Task: estimate the DD-PBE0 result for H interstitial in amorphous In-Hf-Zn-O (In:Hf:Zn = 3:1:2) (145-atom cell, configuration 5, Fermi energy at the conduction band edge, ½H2 reference) (remark: a learned potential made the glass; not checked against measurements).
Answer: formation energy at the most stable site (charge +1) -0.41 eV and formation energy at the most stable site (charge -1, counting only the hydride at -1) 0.19 eV